Calculated properties

crystal; system; method; remark; result
α-cristobalite SiO2(101) with 4.9 single silanols per nm²; "band of the Si-O stretch of OH bonded to Si (mixed with the motion of the slab's own bonds; bend of OH bonded to Hf and Si; 5 modes per cell) at the reacting site after the step O-H* + Hf(OMe)4 → O-Hf(OMe)3* + MeOH, 1.6 nm² cell"; PBEsol; "such values missed their lab check in r2SCAN+rVV10; the product may have lower forms"; harmonic vibrational frequency (intensity-weighted average) 954 1/cm
clean 2×1-reconstructed Si(001) surface; band of the rock of AsH2 bonded to Si (one mode per cell) at the reacting site after the step AsH3(g) → AsH2* + H* (at the two atoms of one dimer (bare Si and bare Sn)), 2.4 nm² cell; PBEsol; the product may have lower forms; ν̃_harm 609 1/cm